Simulation summary

Compound, System, Method, Remark, Transition level above valence band of amorphous InGaZn4O7 (+5/+4) [eV]
near-interface C_O plus H in an a-Al2O3/a-InGaZn4O7 stack, "d_int = 0.3 Å (in a-Al2O3, from interface #1)", HSE06 hybrid DFT, one site in one model; a metastable level; the passivant doesn't stay bonded at the defect; includes a wider rearrangement of the stack; this method missed its lab check, 2.44
near-interface N_O plus H in an a-HfO2/a-InGaZn4O7 stack, "d_int = 2.7 Å (in a-InGaZn4O7, from interface #1)", HSE06 hybrid DFT, one site in one model; a metastable level; the glass itself may hold the carrier; the passivant doesn't stay bonded at the defect; includes a wider rearrangement of the stack; an unsure charge correction; its depth differs with its charge; this method missed its lab check, 2.18